Calculated properties

| compound | space group | case | theory | result |
|---|---|---|---|---|
| Rb2NaNbO4 | I-42m | - | PBEsol | theoretical density 3.510 g/cm³; mean nearest-neighbor separation 2.144 Å; a-axis length 5.246 Å; cell parameter along the c axis 12.06 Å; average distance from the Na site to its 4 nearest neighbors 2.434 Å |
| Janus SnSSe | P3m1 | +1% uniaxial strain along [11-20] | DD-r²SCANH | calculated min. direct gap 2.331 eV |